Simulation summary

Ga4PAsSb2 (Cm), +1.6% biaxial strain in the (001) plane by PBEsol (remark: doubtful: the gap is so narrow that the bands may be crossed or inverted) -> calculated smallest direct gap 0.086 eV
SnPtS4, two-dimensional crystal by LDA -> hole mass (harmonic mean over directions) 0.455 m_e
In5P4As (#119), -1.5% biaxial strain in the (001) plane by PBE (remark: doubtful: the gap is so narrow that the bands may be inverted) -> hole mass (harmonic mean over directions) 0.057 m_e
zinc blende GaSb (#216), +3% uniaxial strain along [111] by r2SCAN -> volume 29.4 Å³/atom
AuSbCl2I2 (P3m1) by PBE+D3(BJ) -> formation energy -0.33 eV/atom
TiBi (P63/mmc) by LDA (VWN) -> calculated band gap 0.00 eV
Cu2AuIn (#216), at 16 GPa by r²SCAN+D3(BJ) -> volume 14.0 Å³/atom
TiMoRu3Co3 (#99) by PBEsol -> volume 12.5 Å³/atom